Computed values

[the study of adsorption in BEEF-vdW (on RPBE's structures)] NiAs-type manganese arsenide(10-10) surface, slab: large: σ_BEEF-vdW(ΔE_ads(O)) = 0.31 eV
[the study of adsorption in BEEF-vdW (on RPBE's structures)] yttrium platinum boride YPt2B (P6_222), (11-21)-oriented surface: σ_BEEF-vdW(ΔE_ads(O)) = 0.33 eV